Simulation summary

## orthorhombic ScMo (space group Imma, orthorhombic)
r²SCAN results
permittivity at 633 nm (ε1): 8.2
permittivity at 633 nm (ε2): 24

## orthorhombic Sc<sub>2</sub>ZnIn<sub>5</sub> (space group Amm2, orthorhombic)
r²SCAN results
permittivity at 633 nm (ε1): -12
permittivity at 633 nm (ε2): 29

## trigonal CoSn<sub>4</sub> (space group P3<sub>1</sub>21, trigonal)
r²SCAN results
permittivity at 633 nm (ε1): 5.4
permittivity at 633 nm (ε2): 45

## orthorhombic V<sub>6</sub>Mo<sub>5</sub>Al (space group Immm, orthorhombic)
r²SCAN results
permittivity at 633 nm (ε1): -4.7
permittivity at 633 nm (ε2): 30

## Zr3CuAu2Al3 (space group P-62m)
r²SCAN results
permittivity at 633 nm (ε1): 3.3
permittivity at 633 nm (ε2): 26

## rhombohedral Sr<sub>4</sub>Ag<sub>2</sub>Ga (space group R-3m, rhombohedral)
r²SCAN results
permittivity at 633 nm (ε1): -8.4
permittivity at 633 nm (ε2): 6.8

## tetragonal YZr<sub>2</sub>Ir<sub>3</sub> (space group P4/mmm, tetragonal)
r²SCAN results
permittivity at 633 nm (ε1): -0.17
permittivity at 633 nm (ε2): 17

## orthorhombic YHf<sub>2</sub>N<sub>3</sub> (space group Immm, orthorhombic)
r²SCAN results
permittivity at 633 nm (ε1): -9.1
permittivity at 633 nm (ε2): 1.2